First-principles data

We ran binary-encounter-Bethe (BEB) theory on G0W0 levels//ωB97X-D3(BJ) on gaseous TaFCl4 (name: tetrachlorofluorotantalum) (remark: not checked against measurements) and found that its total electron-impact ionization cross section at 100 eV is 17.6 Å², its total electron-impact ionization cross section at 200 eV is 14.1 Å², its total electron-impact ionization cross section at 500 eV is 8.27 Å² and its total electron-impact ionization cross section at 1000 eV is 5.01 Å².